First-principles data

Crystal, System, Method, Remark, Result
the reaction RhHCl2* + H* → RhCl2* + H2* on Al/Rh-terminated RhAl(110), -, rev-vdW-DF2, this method puts whole depositions too far uphill, reaction energy with each species adsorbed separately 0.16 eV
the reaction CH3C(N)NC(CH2)CH2* → CH2C(CH2)NC(CH2)N* + H* on Ni-terminated δ-Ni2Si(100) (axes b < a < c), -, rev-vdW-DF2, not checked against measurements, reaction energy with each species adsorbed separately 0.80 eV
clean ruthenium (0001) surface, "reaction [C2H5O]* + Ru(dmbd)(CO)3 → [C2H5O]Ru(dmbd)(CO)2* + CO (Ru(dmbd)(CO)3 = tricarbonyl(2,3-dimethylbutadiene)ruthenium) at a full inhibitor layer of ethanol (bound by EtOH → C2H5O* + ½ H2; 5.7 per nm²), 1.57 nm² cell", rev-vdW-DF2//r2SCAN+rVV10, not checked against measurements; other bonds change too, energy of the adsorbed products relative to the separated reactants 1.39 eV
the reaction CoO(CH2CHCH2)* → Co(CH2CHCH2)* + O* on Co(0001), -, optB88-vdW//rev-vdW-DF2, this method puts whole depositions too far uphill, reaction energy with each species adsorbed separately 0.19 eV
Al(CH2CHCH2)Cl(ads) → AlCl(ads) + CH2CHCH2(ads) on mixed-terminated (Al/Ni) NiAl(110), -, r2SCAN+rVV10//rev-vdW-DF2, this method puts whole depositions too far uphill, reaction energy with each species adsorbed separately 0.13 eV
the reaction MoOI4* → MoI4* + O* on Mo(321), -, rev-vdW-DF2, this method puts whole depositions too far uphill, reaction energy with each species adsorbed separately -0.22 eV
the reaction CCH2CHC* + O* → CCHCHC* + OH* on Ir(111), -, optB88-vdW//rev-vdW-DF2, not checked against measurements, reaction energy with each species adsorbed separately 0.17 eV
amorphous MoO3 with 4.1 OH per nm² (a model of molybdenum's native oxide), "reaction [C4H9O3P]H* + HfCl4 → [C4H9O3P]HfCl3* + HCl at a full inhibitor layer of butylphosphonic acid (bound by BuPO3H2 + OH* → PC4H10O3* + H2O; 3.4 per nm²), 1.46 nm² cell", optB88-vdW//r2SCAN+rVV10, not checked against measurements; a chelated product may be lower; one patch of a glass that a learned potential made, "energy of the adsorbed products relative to the separated reactants -1.36 eV; reaction energy to the fully separated products, referenced to the separated reactants -1.13 eV"
elementary step Ta(NH)Br2* → Ta(HBr)NBr* on the N termination of ε-TaN(10-11), -, rev-vdW-DF2, this method puts whole depositions too far uphill, reaction energy with each species adsorbed separately 2.26 eV
elementary step CH3CHCH* → CH2CHCH* + H* at the Hf/N-terminated (100) surface of HfN, -, optB88-vdW//rev-vdW-DF2, not checked against measurements; the program warned about an electronic state, reaction energy with each species adsorbed separately -0.27 eV
clean tungsten (110) surface, "reaction triazole → C2H2N3* + H* (by C-H scission; triazole = 1,2,4-triazole), 1.13 nm² cell", rev-vdW-DF2//r2SCAN+rVV10, not checked against measurements, energy of the adsorbed products relative to the separated reactants -2.45 eV
transfer of one CH3CH(CH2)CH3 ligand from adsorbed Al(CH3CH(CH2)CH3)2(Me-amd) to the Al/Ir-terminated IrAl(110) surface to leave adsorbed Al(CH3CH(CH2)CH3)(Me-amd), "Me-amd: N,N'-dimethylacetamidinate", RPBE//rev-vdW-DF2, this method puts whole depositions too far uphill, reaction energy with each species adsorbed separately -0.78 eV
a-Si3N4 with 4.3 NH2/nm² and 4.3 NH/nm², "reaction Mo(CO)6 → MoC6O6(NH2)* (in which the surface's Si-N bond parts, with what it took from the surface in brackets) at a full inhibitor layer of butanoic acid (bound by nPrCOOH + NH2* → C4H7O2* + NH3; 4.3 per nm²), 1.16 nm² cell", HSE06-D3(BJ)//r2SCAN+rVV10, not checked against measurements; its edge-sharing tetrahedra may be unusually reactive; one patch of a glass that a learned potential made; the slab has a lower form, energy of the adsorbed products relative to the separated reactants 0.64 eV
Zn2SiO4 in the amorphous state, "reaction Zn-O + H2O → Zn-OH + H-O of one molecule with one Zn-O bond, at one 2.07 Å bond picked as typical, with the attacked Zn bonded to 5 O, and the leaving O to 1 Si and 3 Zn at angles of 96°, 117° and 121° to the bond", PBE0-D3(BJ) on r2SCAN+rVV10 geometries, the same calculation in r2SCAN+rVV10 missed its lab check on reaction energies; a learned potential made the glass; other bonds change too; the search is unsure in glasses with a metal, reaction energy relative to the gas-phase molecule and the pristine glass (negative = exothermic) 0.25 eV
"a-SiO2 surface, OH coverage 4.1 nm⁻²", "reaction O-H* + O-SiHCl2* → (O)2SiHCl* + HCl (later ligand exchange; following O-H* + SiHCl3 → O-SiHCl2* + HCl; the grafted Si is bonded to one O of the surface), 1.45 nm² cell", r2SCAN+rVV10, not checked against measurements; one patch of a glass that a learned potential made, "energy change of reaction, final state = separated products 0.32 eV; pre-desorption reaction energy (to adsorbed products) -0.06 eV; E_des of the gaseous product 0.38 eV"
amorphous Al2O3 with 7.2×10¹⁴ OH/cm², "reaction O-H* + Mo(PhEt)2 → O-Mo(PhEt)(PhEt·H)* (Mo(PhEt)2 = bis(ethylbenzene)molybdenum) at a full inhibitor layer of acetylacetone (enol) (bound by Hacac + OH* → C5H7O2* + H2O; 3.6 per nm²), 1.11 nm² cell", optB88-vdW//r2SCAN+rVV10, not checked against measurements; one patch of a glass that a learned potential made; the slab has a lower form, energy of the adsorbed products relative to the separated reactants 2.02 eV
the reaction Al(CH3CH(CH2)CH3)(CH3O)* → Al(CH3CH(CH2)CH3)* + CH3O* on Al-terminated Al3Ta(110), -, RPBE//rev-vdW-DF2, this method puts whole depositions too far uphill, reaction energy with each species adsorbed separately 0.55 eV
elementary step cyclo[C(CH3)(SiCl)CHCHCHCH]* → C5H4Me* + SiCl* on the silicon-terminated PtSi(011) surface (cell with b < a < c), -, optB88-vdW//rev-vdW-DF2, not checked against measurements; the surface itself rearranges, reaction energy with each species adsorbed separately 0.12 eV
Si(100) (2×1) reconstructed surface with every dimer atom capped by one H, "reaction Mo(cht)(CO)3 → Mo(cht)(CO)2* + CO (Mo(cht)(CO)3 = tricarbonyl(cycloheptatriene)molybdenum), 1.18 nm² cell", optB88-vdW//r2SCAN+rVV10, not checked against measurements, "energy of the adsorbed products relative to the separated reactants 0.38 eV; reaction energy to the fully separated products, referenced to the separated reactants 0.54 eV; product desorption energy 0.16 eV"
elementary step CNH2* → CNH* + H* at the Si/Ti-terminated (0001) surface of Ti5Si3, -, r2SCAN+rVV10//rev-vdW-DF2, "not checked against measurements; run without spin, with rev-vdW-DF2's change with spin added; the program warned about an electronic state", reaction energy with each species adsorbed separately -1.47 eV
amorphous Ta2O5 with 4.7×10¹⁴ OH/cm², "reaction O-H* + Ru(tmm)(CO)3 → O-Ru(CO)3(tmm·H)* (Ru(tmm)(CO)3 = tricarbonyl(trimethylenemethane)ruthenium) at a full inhibitor layer of bis(dimethylamino)dimethylsilane (bound by SiMe2(NMe2)2 + H* → SiC4H12N* + C2H7N; 3.1 per nm²), less one molecule per cell,, 1.27 nm² cell", rev-vdW-DF2//r2SCAN+rVV10, not checked against measurements; one patch of a glass that a learned potential made; the slab has a lower form, energy of the adsorbed products relative to the separated reactants -0.02 eV
the reaction Al(CH3)3Cl* + CoCl* → Al(CH3)2Cl* + Co(CH3)Cl* on Al/Co-terminated CoAl(110), -, r2SCAN+rVV10//rev-vdW-DF2, this method puts whole depositions too far uphill; the energy of spin polarization is rev-vdW-DF2's; the program warned about an electronic state; the slab's lower magnetic state isn't used, reaction energy with each species adsorbed separately -0.78 eV
formation of CH3C(O)CHC(CH2)O* + OH* from acac* + O* on the Cu(111) facet, acac: acetylacetonate, r2SCAN+rVV10//rev-vdW-DF2, not checked against measurements, reaction energy with each species adsorbed separately -0.32 eV
dissociation of adsorbed NO into adsorbed N and O on Si-terminated tetragonal WSi2(112), -, rev-vdW-DF2, not checked against measurements; the surface itself rearranges, reaction energy with each species adsorbed separately -2.63 eV